Simulation summary

According to RPBE//rev-vdW-DF2, W(C₂H₅)F₃(a) → W(C₂H₅)F₂(a) + F(a) on the W(110) facet (remark: this method puts whole depositions too far uphill) has a surface reaction energy ΔE, each adsorbate in its own cell of -0.20 eV. According to transition-state theory on rev-vdW-DF2//r2SCAN+rVV10, the etch step (*O)3Si(OH) + HCl(g) → (*O)2SiCl(OH) + *OH (HCl breaking the Si-O back bond) on amorphous SiO₂ with an OH coverage of 4.1 nm⁻² (starting geometry around one Si atom: Si-O bonds of 1.60, 1.63, 1.64 and 1.64 Å, in a cell of 1.45 nm²) (remark: r2SCAN+rVV10 missed its lab check on barriers; one patch of a glass that a learned potential made; one site of one small amorphous model; the surface is metastable, as it has a lower form) has a log10 of the gas-surface reaction rate per open site in s⁻¹ at 1 Torr and 25 °C, gas phase as the initial state of -16.0, a log10 of the gas-surface reaction rate per open site in s⁻¹ at 1 Torr and 250 °C, gas phase as the initial state of -8.1, a log10 of the gas-surface reaction rate per open site in s⁻¹ at 1 Torr and 600 °C, gas phase as the initial state of -3.9, a log10 k (k in s⁻¹) at 25 °C, starting from the adsorbed state of -11.4, a log10 k (k in s⁻¹) at 250 °C, starting from the adsorbed state of -1.5 and a log10 k (k in s⁻¹) at 600 °C, starting from the adsorbed state of 3.7. According to B3LYP-D4/C-PCM with no outer waters, [ReO₂F₂(OH)(H₂O)](aq) (distorted octahedral coordination, spin singlet) has an O–H distance for the bond involving the most positive hydrogen atom of 0.973 angstrom, an E_ZPE of 129.1 kJ/mol and a rhenium coordination number (CN) of 6. According to LAK on r2SCAN geometries, an In atom (bonded to 5 O; to 6 O without the defect; 2.51 Å from the defect) at an O vacancy (charge +2; the missing O was bonded to 1 In, 1 Ga and 2 Zn; nearest metals Zn at 2.2 Å, In at 2.5 Å, Ga at 2.7 Å, Zn at 3.0 Å and In at 3.5 Å) in a-InGaZnO₄ (cooling rate 3 K/ps) (remark: such values missed their lab check, which had only other elements; a learned potential made the glass; includes a lasting rearrangement of the glass) has a ¹¹⁵In C_Q of -342 MHz. At the collision-limit rate theory on PW6B95-D3(BJ)//ωB97X-D3(BJ) level, the ligand-exchange pathway from TaBr₅ + AlCl₃ to TaBr₄Cl + AlBrCl₂ in the gas phase (remark: not checked against measurements; no saddle was found, and the real rate may be far lower) shows a base-10 logarithm of an upper limit to the limiting high-pressure rate constant k_∞ in cm³ molecule⁻¹ s⁻¹ at 100 °C of -9.7, a base-10 logarithm of an upper limit to the limiting high-pressure rate constant k_∞ in cm³ molecule⁻¹ s⁻¹ at 200 °C of -9.7, a base-10 logarithm of an upper limit to the limiting high-pressure rate constant k_∞ in cm³ molecule⁻¹ s⁻¹ at 300 °C of -9.6 and a base-10 logarithm of an upper limit to the limiting high-pressure rate constant k_∞ in cm³ molecule⁻¹ s⁻¹ at 400 °C of -9.6. At the ωB97X-D3(BJ) level, the first-order saddle point along the gas-phase oxidative-addition pathway from Co(CO)₃ + NH₃ to CoH(NH₂)(CO)₃ (doublet PES) shows a bond-breaking N···H distance of 1.55 angstrom, an order of the breaking nitrogen-hydrogen bond from Mayer analysis of 0.33, a d(Co–N) of the forming bond of 1.91 angstrom, a Mayer bond order of the incipient Co···N bond of 0.70, a d(Co–H) of the forming bond of 1.46 angstrom and a Mayer bond order of the incipient Co···H bond of 0.57. At the HSE06 on r2SCAN geometries level, a Ga atom (bonded to 4 O at 1.84 to 1.87 Å) (the higher in coupling of 2 such) in amorphous In-Ga-Zn oxide (In:Ga:Zn = 2:2:1) (defect-free, quenched sample 8) (remark: such values missed their lab check; a learned potential made the glass; the sign means little, as η is near 1) shows a ⁷¹Ga quadrupolar coupling constant C_Q of 12.8 MHz. According to r2SCAN-D4/SMD//B3LYP-D4, the hydrolytic cleavage of the Si-Si bond of Si(OH)₃-SiH₂OH in liquid water (cluster model for Si) (pure water, 3 explicit water molecules added, associative alternative to the lowest pathway identified) (remark: this method missed its lab check) has a Gibbs free energy barrier at 25 °C (largest rise from the reactants or any preceding minimum) of 103.5 kJ/mol. At the r2SCAN molecular dynamics level, one impact of a neutral 25 eV Ar atom on Si₀.₅Ge₀.₅(100)-2×1 passivated with one chlorine atom per dimer atom (incident along the normal, aimed at a point 0.1 Å from the middle of the widest gap between the top atoms, on a line that passes 1.85 Å from Ge 1.2 Å below the top and 0.23 Å from Ge 2.5 Å below the top, slab at 0 K, depths below the host's highest atom, negative above it) (remark: one trajectory, not a mean) shows a distance from the impinging particle to its closest neighbor after 237.8 fs of simulation time of 3.90 angstrom. According to GGA-PBEsol, Zr5Sn3Si [P63/mcm] (r2SCAN structure) has a G/A (ballistic) across (0001) of 0.437 ×10¹⁵ S/m², a G/A (ballistic) across (101̄0) of 0.229 ×10¹⁵ S/m², a G/A (ballistic) across (112̄0) of 0.235 ×10¹⁵ S/m² and a G/A (ballistic) across (101̄1) of 0.387 ×10¹⁵ S/m². At the DD-RSH-CAM level, a gallium substitutional on bismuth (Ga_Bi) in rhombohedral dibismuth tritelluride [R3̄m] (remark: a charge may not be stable; spin-orbit coupling matters here, and is left out; this method missed its lab check) shows an E(0/-2) - E_VBM of 0.58 eV and an E_CBM - E(0/-2) of 0.11 eV. At the r2SCAN+rVV10 level, one H2O molecule in amorphous SiO₂ with one OH group per six Si atoms (Si₃₆O₇₅H₆ model) (min.-energy site, 1 cell, d(center–nearest atom) = 2.35 Å in pristine glass, min. contact d(O···H) = 1.59 Å) (remark: not checked against measurements; the glass is a bond-switching model) shows a solution energy (relative to the free gas, negative if bound) of -0.80 eV and a ZPE correction to E_sol of 0.11 eV. At the r²SCAN level, an NbOI2-type monolayer of NbOBr2 (at +2% biaxial strain, uniform polarization reversal at fixed lattice) (remark: not checked against measurements) shows a switching barrier of 93.27 meV per 8-atom cell. According to ωB97X-D3(BJ), gaseous PHEt⁺ (singlet, rearranged, cation of: ethylhydridophosphorus) has a net atomic charge of phosphorus in the Hirshfeld scheme of 0.44 e. At the HSE06 on r2SCAN+rVV10 geometries level, the polar o-phase of HfO₂ (Pca2₁) ((011) film, +3% biaxial strain, homogeneous switching via the tetragonal phase) (remark: not checked against measurements; the tetragonal structure is distorted) shows a ferroelectric switching barrier of 57.6 meV per formula unit. According to r²SCAN, hydrogen-occupied oxygen vacancy (one H) in a-In-Ga-Zn-O, metal atomic ratio In:Ga:Zn = 3:1:2 (charge state -1, H–Ga bond 1.60 Å, H–In bonds 2.22 and 2.39 Å, shortest H–O distance 2.49 Å) (remark: a learned potential made the glass; this method's wavenumbers just missed their lab check) has a highest harmonic wavenumber of H of 1716 1/cm and a Bader net charge on hydrogen of -0.49 e.